r2SCAN gives fluorine at the Σ3 (111)[1-10] symmetric tilt grain boundary in fcc aluminum (Γ = 1/0.83 atoms/nm²) (remark: this method missed its lab check) a segregation energy from its most stable form, off the lattice sites beside an empty Al site, in bulk Al (negative if bound) (most stable site) of -0.03 eV.